Simulation summary

At the DFT (PBEsol) level, YNiCdSi2 (I-4m2) (remark: without LO-TO splitting) shows a maximum zone-center phonon frequency (no LO-TO splitting) of 474 1/cm. According to HISS+SOC, CaZn3Ga (I4mm) has a theoretical E_g of 0.00 eV.